crystal	symmetry	case	method	remark	result
NaFeO2	P41212	neutral Fe vacancy, 32-atom cell	r2SCAN	-	total spin moment ms of the cell 2 μ_B; largest single-site spin moment (m_max) 3.766 μ_B
Bi2InSbTe6	-	Pb substitutional on Bi (site 1 of 2) in a sheet, 1 in 4	r2SCAN	doubtful: the moment doesn't fit the electron count, so bands are partly filled on this k-mesh	total spin moment ms of the cell 0.778 μ_B; largest single-site spin moment (m_max) 0.072 μ_B
Cd5S3Se2	R3m	Sb substituting for Se (site 1 of 2), 12.5% Sb	B3LYP	doubtful	total spin moment ms of the cell 1 μ_B; largest single-site spin moment (m_max) 0.284 μ_B
Al3PAs2	I-4m2, #119	neutral vacant P site, 30-atom cell	PBEsol	-	total spin moment ms of the cell 1 μ_B; largest single-site spin moment (m_max) 0.044 μ_B
Al3P2As	P3m1, #156	neutral P interstitial, under -1.2% of biaxial strain in the (0001) plane ({111} on the underlying cubic axes), 24-atom cell	PBE	-	total spin moment ms of the cell 1 μ_B; largest single-site spin moment (m_max) 0.152 μ_B
Cd5ZnSSe5	Pm, #6	neutral vacant Cd site (site 5 of 5), 24-atom cell	PBE	doubtful	total spin moment ms of the cell 0.263 μ_B; largest single-site spin moment (m_max) 0.037 μ_B
Al6PAs2Sb3	P3m1, #156	neutral vacant Sb site (site 2 of 3), 48-atom cell	PBEsol	doubtful: the moment doesn't fit the electron count, so bands are partly filled on this k-mesh	total spin moment ms of the cell 0.727 μ_B; largest single-site spin moment (m_max) 0.065 μ_B
In2SeS	P3m1, #156	Zn substitutional on In (site 3 of 4), 1 in 16	LDA	doubtful	total spin moment ms of the cell 0.498 μ_B; largest single-site spin moment (m_max) 0.044 μ_B
hexagonal Na3Sb	-	neutral vacant Na site (11-fold site), 24-atom cell	HSE06+D3(BJ)	doubtful	total spin moment ms of the cell 0.484 μ_B; largest single-site spin moment (m_max) 0.040 μ_B
GeC7	P-43m, #215	neutral vacant C site (next to 3 C and 1 Ge), 64-atom cell	PBE	doubtful: the moment doesn't fit the electron count, so bands are partly filled on this k-mesh	total spin moment ms of the cell 0.667 μ_B; largest single-site spin moment (m_max) 0.031 μ_B
rutile-type SiO2	-	neutral vacant Si site, 24-atom cell	r2SCAN	doubtful	total spin moment ms of the cell 3.955 μ_B
Li3FeF6	P-31m, #162	O substitutional on F, 5.56% O	LDA	doubtful	total spin moment ms of the cell 12 μ_B; largest single-site spin moment (m_max) 4.090 μ_B
In2Ga2Se3Te	P3m1, #156	Bi substitutional on Te, 1 in 4	PBE+D3(BJ)	doubtful: the moment doesn't fit the electron count, so bands are partly filled on this k-mesh	total spin moment ms of the cell 0.667 μ_B; largest single-site spin moment (m_max) 0.182 μ_B
SnGeO4	Cmmm, #65	neutral vacant Ge site, 24-atom cell	LDA	-	total spin moment ms of the cell 3.973 μ_B; largest single-site spin moment (m_max) 0.564 μ_B
GeSi3	P3m1, #156	neutral Ge interstitial, 36-atom cell	r2SCAN	doubtful	total spin moment ms of the cell 0.250 μ_B; largest single-site spin moment (m_max) 0.031 μ_B
NaBiF4	R-3m	Cd substituting for Bi, 1 in 4	BLYP	-	total spin moment ms of the cell 1 μ_B; largest single-site spin moment (m_max) 0.079 μ_B